Calculated properties

With r²SCAN, we obtain for InAs2Al2P5 (space group C2221) (remark: doubtful) a reciprocal of the direction-averaged inverse hole effective mass of 0.288 m_e. With r²SCAN, we obtain for YSc2In2N5 (space group R3m) (+1.5% uniaxial strain parallel to [0001]) a conduction-band effective mass of 0.41 m_e. Calculations on C6H6N4O2 (space group P-1) (+2% equibiaxial strain in (100)) with HSE06+D3(BJ) (remark: doubtful) yield a reciprocal of the direction-averaged inverse hole effective mass of 4.906 m_e. With PET-OMAD-S (machine-learned potential), we obtain for ordered YP0.8Sb0.2 (space group R-3m) an elastic modulus C44 of 71.64 GPa, a Poisson's ratio (Hill) of 0.236, a polycrystalline longitudinal sound velocity of 5.524 km/s, a vt (polycrystal) of 3.249 km/s and a θD^el of 376.0 K. With r²SCAN, we obtain for Sr2ScTaO6 (space group P4/mmm) (+0.5% uniaxial strain parallel to [001]) a cell volume per atom of 13 Å³/atom. Calculations on Cs4IrS4 (space group C2/m) with optB88-vdW (remark: not the ground state; doubtful: it includes the strain energy of another functional's geometry) yield a formation energy of -1.0 eV atom⁻¹. Calculations on TaPtSe4 (space group P2/m) with r²SCAN yield a N(E) within ~0.2 eV of EF of 0.511 states/eV per atom. With MACE-MPA-0 (machine-learned potential), we obtain for LaIr2Zn2 (space group I4/mmm) (+1.8% shear strain between [100] and [001]) a ΔE vs. the undeformed cell of 0.070 meV per atom and a tangential stress of 0.083 GPa.